ωB97M-V//r²SCAN+rVV10 run on amorphous HfO2 with 6.7 OH per nm², reaction O-H* + LaCp3 → O-La(C5H5)2* + CpH (LaCp3 = tris(cyclopentadienyl)lanthanum) at a full inhibitor layer of butanethiol (bound by BuSH + OH* → C4H9S* + H2O; 3.3 per nm²), 1.19 nm² cell (remark: not checked against measurements; one patch of a glass that a learned potential made; the inhibitors move aside, over an unknown barrier) finished: TS energy relative to separated reactants = 0.70 eV, activation energy E_a referenced to the adsorbed state = 2.18 eV, shift of the transition-state energy by the inhibitor, inhibited less uninhibited surface, each at its best site = 1.83 eV, final-state energy with products adsorbed, relative to reactants at infinite separation = 0.14 eV, energy of the separated products relative to the separated reactants = 0.47 eV
r²SCAN+rVV10 run on bare W(110) slab, reaction MoO2(acac)2 → MoO(acac)2* + O* (MoO2(acac)2 = bis(acetylacetonato)dioxomolybdenum) at a full inhibitor layer of butanethiol (bound by BuSH → C4H9S* + ½ H2; 6.1 per nm²), less one molecule per cell,, 1.48 nm² supercell (remark: not checked against measurements; the inhibitors move aside, over an unknown barrier; the reference layer relaxed to a lower form; the top may be a constrained point on the way into the layer) finished: TS energy relative to separated reactants = 2.25 eV, shift of the transition-state energy by the inhibitor, inhibited less uninhibited surface, each at its best site = 8.51 eV
rev-vdW-DF2//r²SCAN+rVV10 run on bare TiN(100), reaction Mo(cht)(CO)3 → C10H7MoO3* + H* (by C-H scission, on the surface's metal atoms; Mo(cht)(CO)3 = tricarbonyl(cycloheptatriene)molybdenum) at a full inhibitor layer of acetylacetone (enol) (bound by Hacac → C5H7O2* + ½ H2; 3.4 per nm²), less one molecule per cell,, 1.78 nm² cell (remark: not checked against measurements; an unconfirmed saddle) finished: TS energy relative to separated reactants = 1.86 eV, activation energy E_a referenced to the adsorbed state = 2.10 eV, shift of the transition-state energy by the inhibitor, inhibited less uninhibited surface, each at its best site = 2.02 eV
rev-vdW-DF2//r²SCAN+rVV10 run on bare Ru(0001), reaction Rh(acac)3 → C15H20O6Rh* + H* (by C-H scission; Rh(acac)3 = tris(acetylacetonato)rhodium) at a full inhibitor layer of (dimethylamino)trimethylsilane (bound by SiMe3(NMe2) → SiC5H14N* + ½ H2; 1.9 per nm²), less one molecule per cell,, 1.57 nm² cell (remark: not checked against measurements; a higher saddle may lie on the way; an unconfirmed saddle) finished: TS energy relative to separated reactants = -1.18 eV, activation energy E_a referenced to the adsorbed state = 0.23 eV, shift of the transition-state energy by the inhibitor, inhibited less uninhibited surface, each at its best site = 1.46 eV
rev-vdW-DF2//r²SCAN+rVV10 run on bare Cu(111) slab, reaction [C8H17O3P]H* + Hf(NMe2)4 → [C8H17O3P]Hf(NMe2)3* + HNMe2 (Hf(NMe2)4 = tetrakis(dimethylamido)hafnium) at a full inhibitor layer of octylphosphonic acid (bound by OctPO3H2 → PC8H18O3* + ½ H2; 5.4 per nm²), less one molecule per cell,, 1.48 nm² supercell (remark: not checked against measurements; from a constrained structure, not a true saddle; the reference layer relaxed to a lower form) finished: TS energy relative to separated reactants = 4.21 eV, activation energy E_a referenced to the adsorbed state = 4.64 eV
optB88-vdW//r²SCAN+rVV10 run on amorphous SiO2 with 4.1 OH/nm², reaction [C6H5O]* + HfCl4 → Cl* + [C6H5O]HfCl3 at a full inhibitor layer of phenol (bound by phenol + OH* → C6H5O* + H2O; 4.1 per nm²), 1.45 nm² supercell (remark: not checked against measurements; one patch of a glass that a learned potential made; the slab has a lower form) finished: TS energy relative to separated reactants = 1.76 eV, activation energy E_a referenced to the adsorbed state = 2.46 eV, final-state energy with products adsorbed, relative to reactants at infinite separation = -0.03 eV, energy of the separated products relative to the separated reactants = 0.82 eV